DFT results

## CrV3Nb2W2C6 (No. 6)
r2SCAN meta-GGA results
remark: doubtful: the cells may be in different spin or electronic states, so their differences needn't come from the stated change
enthalpy of mixing ΔH_mix from the R3m end members WNbV2C3 and WNbCr2C3: -14.08 meV atom⁻¹